crystal	symmetry	case	theory	remark	result
La2RuAlO6	R-3	(11-20) surface plane, 8.3 Å thin film	PBEsol	-	density of states within about 0.2 eV of the Fermi level 0.423 states/eV per atom; spin polarisation near the Fermi level -92.98 %; largest spin moment on one atom 0.599 μB
Sr2In2O5	C2/m	(100) surface plane, 19.2 Å thin film	HSE06	-	mean distance to the nearest neighbour 2.218 Å; distance between the film's outermost nuclei 17.22 Å; shortest distance between two atoms 2.087 Å
Mg2CdZn2O5	I-4m2	La substituting for Mg, 1 in 10	r2SCAN+D3(BJ)	-	theoretical widest gap near the Fermi level 1.601 eV; theoretical gap between filled and empty levels 0.000 eV
TaNb2W2Mo	Amm2	(010) surface plane, 9.0 Å thin film	PBEsol	-	work function 4.7 eV
TaWMo3N5	P3m1	neutral Ta vacancy, periodic cell with 40 atoms	r2SCAN	-	density of states within about 0.4 eV of the Fermi level 0.459 states/eV per atom
Cd5ZnS4Se2	Pmm2	-	PET-OMat-S (machine-learned potential)	-	shear modulus (Hill average) 18.64 GPa; Young's modulus (Hill average) 49.91 GPa; Poisson's ratio (Hill average) 0.339; longitudinal speed of sound in a polycrystal 3.987 km/s; transverse speed of sound in a polycrystal 1.968 km/s; elastic Debye temperature 221.2 K
Na2NiO2	Cmc21	Ga-for-Ni substitution, 1 out of 6	HSE06	-	theoretical widest gap near the Fermi level 1.783 eV; theoretical gap between filled and empty levels 0.278 eV; net spin moment of the cell 1 μB; largest spin moment on one atom 0.550 μB
AgZn2Ga	P4/mmm	-	r2SCAN+D4+SOC	doubtful	mean Fermi velocity 10.75 10⁵ m/s